Calculated properties

crystal	system	method	magnetization integrated over the atomic spheres of the B at 38.08 fs [μ_B]	magnetization integrated over the atomic spheres of the B at 50.62 fs [μ_B]
free monolayer of h-BN	recoil ejection of B from the surface, kick 25° from the outward normal at a random open azimuth to the B atom, which has 3 B-N bonds to the surface and is outermost, 4.06 nm² cell at 0 K, one trajectory after a recoil of 21.0 eV	r2SCAN molecular dynamics	0.28	0.37